interstitial H near the Si3N4/GaN interfaces on both polar faces (Ga-face (0001) GaN against a-Si3N4, interface 1, 5.0 Å into the amorphous side, neighbours 1 N (charge +1) or 1 Si (charge -1)) was studied in HSE06 (remark: one site in one model; this method missed its lab check), where its isotropic 14N hyperfine parameter at the most spin-polarized atom in charge state 0 equals 31.3 MHz.
an Al vacancy near the interface of pseudomorphic Al0.5Ga0.5N on GaN(0001) (4.1 Å into the Al0.5Ga0.5N from interface 1, the Ga face, (0001), of GaN against Al0.5Ga0.5N, at a site bonded to 4 N) was studied in HSE06 (remark: one site in one model; this method missed its lab check), where its isotropic 14N hyperfine parameter at the most spin-polarized atom in charge state 0 equals 11.4 MHz.
Within HSE06, interstitial H near the interface of amorphous Al2O3 on amorphous Si3N4 (1.1 Å into the amorphous Si3N4 from interface 2, bonded to 1 O at charge +1, bonded to 1 Al + 1 Si at charge -1) (remark: one site in one model; this method missed its lab check) is found to have an isotropic 14N hyperfine parameter at the most spin-polarized atom in charge state 0 of 25.8 MHz.
a Ga vacancy near the interface of a HfO2 layer on a GaN(0001) substrate (d = 1.6 Å from interface 2 into GaN, (000-1) N-face of GaN abutting HfO2, NN: 4 N) was studied in HSE06 (remark: one site in one model; this method missed its lab check), where its isotropic 14N hyperfine parameter at the most spin-polarized atom in charge state +2 equals 15.3 MHz.
N_O point defect close to the interface of amorphous HfO2 on amorphous InGaZn4O7 (distance to interface 2 = 6.5 Å, in a-InGaZn4O7, nearest neighbors 1 × Ga, 1 × In, 2 × Zn) was studied in HSE06 (remark: one site in one model; this method missed its lab check), where its isotropic 14N hyperfine parameter at the most spin-polarized atom in charge state +3 equals 24.0 MHz.
a single oxygen vacancy flanked by 2 N that substitute for 2 O, near the interface of amorphous SiO2 on amorphous InGaZnO4 (depth in a-InGaZnO4 = 6.4 Å, relative to interface 1) was studied in HSE06 (remark: one site in one model; the defect moves or rebonds away from this site; this method missed its lab check), where its isotropic 14N hyperfine parameter at the most spin-polarized atom in charge state +1 equals 32.0 MHz.